Computed values

silicon dangling bond with O_2Ge back-bonds near the interface of a SiO2 layer on Ge(001), 1.1 Å into the amorphous SiO2 from interface 2, total charge 0, reaction: Si• + H2 → Si-H + H; r²SCAN+rVV10 (remark: one path at one site in one model; the bonds that change differ from those named; an end point may not be fully relaxed; the same calculation in HSE06 missed its lab check); reaction energy for infinitely separated reactants and products: 0.87 eV
dangling bond on an As atom bonded to one Al, one Ga and one In, near the interface of Al2O3 with As-terminated In0.5Ga0.5As(001), 1.1 Å into the In0.5Ga0.5As from interface 1, the upper As-terminated (001) face of In0.5Ga0.5As against Al2O3, total charge 0, reaction: As• + H2 → As-H + H; LC-ωPBE (remark: one path at one site in one model; not checked against measurements); reaction energy for infinitely separated reactants and products: 1.52 eV
threefold-coordinated Si with back bonds to one Ge, one O and one Si near the interface of HfO2/SiO2 on Si-strained Si0.5Ge0.5(001), 0.4 Å into the Si0.5Ge0.5 from interface 4, the lower (001) face of Si0.5Ge0.5 against SiO2, total charge 0, reaction: Si• + HF → Si-F + H; r2SCAN meta-GGA (remark: one path at one site in one model; not checked against measurements); reaction energy for infinitely separated reactants and products: -0.35 eV
near-interface Ga dangling bond with three N back-bonds at Si3N4 on both polar faces of GaN, 0.6 Å into the GaN from interface 1, the Ga face, (0001), of GaN against Si3N4, total charge 0, reaction: Ga• + HF → Ga-F + H; RPBE (remark: one path at one site in one model; an end point may not be fully relaxed; not checked against measurements); reaction energy for infinitely separated reactants and products: 0.86 eV